{"formula": "anatase TiO2", "sg": "I41/amd", "case": "Cr on Ti's site, charge +2, spin 1, about Cs symmetry, nucleus: O with 2 Ti at 1.92 to 1.94 Å and 1 Cr at 2.06 Å, 2.06 Å from the atom with the most spin", "xc": "HSE06", "remark": "a lower, rearranged state exists; the ground state is unsure", "isotropic ¹⁷O hyperfine coupling a [MHz]": 0.10, "axial ¹⁷O hyperfine coupling b (A∥ = a + 2b) [MHz]": -3.19, "quadrupole coupling eQVzz/h of ¹⁷O [MHz]": 2.67, "field-gradient asymmetry η": 0.29, "net spin on the atom (in its Voronoi cell) [electrons]": 0.022, "net p spin on the atom (in its PAW sphere) [electrons]": 0.016}
{"formula": "sapphire (aluminum oxide)", "case": "Al-site La complexed with Al-site C, charge 0, spin 1/2, about C1 symmetry, nucleus: O with 1 C at 1.34 Å, 2 Al at 1.90 to 2.10 Å and 1 La at 2.19 Å, 1.34 Å from the atom with the most spin", "xc": "HSE06", "isotropic ¹⁷O hyperfine coupling a [MHz]": -37.0, "axial ¹⁷O hyperfine coupling b (A∥ = a + 2b) [MHz]": -13.6, "quadrupole coupling eQVzz/h of ¹⁷O [MHz]": -8.44, "field-gradient asymmetry η": 0.24, "net spin on the atom (in its Voronoi cell) [electrons]": 0.070, "net s spin on the atom (in its PAW sphere) [electrons]": 0.004}
{"formula": "ferroelectric orthorhombic hafnia", "case": "Hf-site Sc complexed with O-site N, charge +3, spin 1/2, on the O site with 3 Hf at a mean 2.10 Å, about C1 symmetry, nucleus: O with 4 Hf at 2.12 to 2.28 Å, 2.51 Å from the atom with the most spin", "xc": "HSE06", "remark": "the electron may be partly the host's own", "isotropic ¹⁷O hyperfine coupling a [MHz]": -4.81, "axial ¹⁷O hyperfine coupling b (A∥ = a + 2b) [MHz]": -3.27, "quadrupole coupling eQVzz/h of ¹⁷O [MHz]": -1.46, "field-gradient asymmetry η": 0.16, "net spin on the atom (in its Voronoi cell) [electrons]": 0.018, "net s spin on the atom (in its PAW sphere) [electrons]": 0.001}
{"formula": "monoclinic gallium(III) oxide", "case": "Ga-site K, charge -1, spin 1/2, on the Ga site with 6 O at a mean 2.00 Å, about C1 symmetry, nucleus: O with 3 Ga at 1.85 to 1.97 Å, 2.5 Å from the atom with the most spin", "xc": "r2SCAN on HSE06 geometries", "remark": "this charge is never the stable one; in a test radical the isotropic part was over 25% off the all-electron value", "isotropic ¹⁷O hyperfine coupling a [MHz]": -40.2, "axial ¹⁷O hyperfine coupling b (A∥ = a + 2b) [MHz]": -26.4}
{"formula": "magnesia (MgO)", "case": "Mg-site Ti complexed with Mg-site B, charge +1, spin 1, about C1 symmetry, nucleus: O with 4 Mg at 2.01 to 2.08 Å and 1 Ti at 2.08 Å, 2.08 Å from the atom with the most spin", "xc": "DD-PBE0 on HSE06 geometries", "isotropic ¹⁷O hyperfine coupling a [MHz]": 1.59, "axial ¹⁷O hyperfine coupling b (A∥ = a + 2b) [MHz]": -1.73, "quadrupole coupling eQVzz/h of ¹⁷O [MHz]": 1.59, "net spin on the atom (in its Voronoi cell) [electrons]": 0.027}
{"formula": "monoclinic zirconium dioxide", "sg": "#14", "case": "Zr-site Ga complexed with O-site C, charge +2, spin 1/2, on the O site with 3 Zr at a mean 2.09 Å, about C1 symmetry, nucleus: O with 1 Ga at 1.93 Å and 3 Zr at 2.14 to 2.29 Å, 3.07 Å from the atom with the most spin", "xc": "PBEsol on HSE06 geometries", "isotropic ¹⁷O hyperfine coupling a [MHz]": -11.0, "axial ¹⁷O hyperfine coupling b (A∥ = a + 2b) [MHz]": -2.48, "quadrupole coupling eQVzz/h of ¹⁷O [MHz]": -2.55, "net spin on the atom (in its Voronoi cell) [electrons]": 0.016}
{"formula": "HZO (HfZrO4)", "sg": "#7", "case": "Hf-site Mg complexed with O-site F, polar orthorhombic phase, Hf and Zr in alternate (001) planes, charge 0, spin 1/2, on the O site with 1 Hf and 2 Zr at a mean 2.11 Å, about C1 symmetry, nucleus: O with 1 Hf at 2.00 Å, 1 Zr at 2.10 Å and 1 Mg at 2.16 Å, 2.63 Å from the atom with the most spin", "xc": "r2SCAN on HSE06 geometries", "remark": "this charge is never the stable one; in a test radical the isotropic part was over 25% off the all-electron value", "isotropic ¹⁷O hyperfine coupling a [MHz]": -14.7, "axial ¹⁷O hyperfine coupling b (A∥ = a + 2b) [MHz]": -12.9}
{"formula": "tetragonal SrTiO3", "sg": "I4/mcm", "case": "Tc on Ti's site, charge -1, spin 1, about C2h symmetry, nucleus: O with 1 Ti at 1.86 Å, 1 Tc at 2.02 Å and 4 Sr at 2.75 to 2.80 Å, 2.02 Å from the atom with the most spin, mean of 2 alike", "xc": "HSE06", "remark": "some of the distortion may be the host's own", "isotropic ¹⁷O hyperfine coupling a [MHz]": 0.60, "axial ¹⁷O hyperfine coupling b (A∥ = a + 2b) [MHz]": 2.05, "quadrupole coupling eQVzz/h of ¹⁷O [MHz]": -2.05, "field-gradient asymmetry η": 0.08, "net spin on the atom (in its Voronoi cell) [electrons]": 0.052, "net p spin on the atom (in its PAW sphere) [electrons]": 0.026}
{"formula": "α-quartz SiO2", "sg": "P3221", "case": "As on Si's site next to Hf on Si's site, charge 0, spin 1/2, about C1 symmetry, nucleus: O with 1 Si at 1.62 Å and 1 As at 1.79 Å, 1.79 Å from the atom with the most spin", "xc": "PBEsol on HSE06 geometries", "remark": "this charge is never the stable one", "isotropic ¹⁷O hyperfine coupling a [MHz]": -122, "axial ¹⁷O hyperfine coupling b (A∥ = a + 2b) [MHz]": -30.2, "quadrupole coupling eQVzz/h of ¹⁷O [MHz]": -6.09, "net spin on the atom (in its Voronoi cell) [electrons]": 0.184}
{"formula": "zinc(II) oxide (ZnO)", "case": "O-site N complexed with Zn-site Cu, charge +3, spin 1/2, about Cs symmetry, nucleus: O with 4 Zn at 1.90 to 2.02 Å, 3.02 Å from the atom with the most spin, mean of 2 alike", "xc": "HSE06", "remark": "may be spin-contaminated", "isotropic ¹⁷O hyperfine coupling a [MHz]": -0.93, "axial ¹⁷O hyperfine coupling b (A∥ = a + 2b) [MHz]": -1.45, "quadrupole coupling eQVzz/h of ¹⁷O [MHz]": -1.67, "field-gradient asymmetry η": 0.44, "net spin on the atom (in its Voronoi cell) [electrons]": 0.007, "net p spin on the atom (in its PAW sphere) [electrons]": 0.005}
{"formula": "rutile stannic oxide", "case": "Sn-site Zn complexed with Sn-site Sb, charge +1, spin 1, about C1 symmetry, nucleus: O with 2 Sn at 2.17 to 2.18 Å and 1 Zn at 2.22 Å, 2.9 Å from the atom with the most spin", "xc": "r2SCAN on HSE06 geometries", "remark": "in a test radical the isotropic part was over 25% off the all-electron value", "isotropic ¹⁷O hyperfine coupling a [MHz]": -46.4, "axial ¹⁷O hyperfine coupling b (A∥ = a + 2b) [MHz]": -57.4}
{"formula": "hexagonal La2O3", "sg": "P-3m1", "case": "Zr on La's site next to interstitial O, charge +2, spin 1/2, about C1 symmetry, nucleus: O with 1 O at 1.33 Å and 4 La at 2.60 to 2.82 Å, 1.33 Å from the atom with the most spin", "xc": "HSE06", "isotropic ¹⁷O hyperfine coupling a [MHz]": -31.7, "axial ¹⁷O hyperfine coupling b (A∥ = a + 2b) [MHz]": -61.7, "quadrupole coupling eQVzz/h of ¹⁷O [MHz]": -15.5, "field-gradient asymmetry η": 0.81, "net spin on the atom (in its Voronoi cell) [electrons]": 0.338, "net s spin on the atom (in its PAW sphere) [electrons]": 0.006}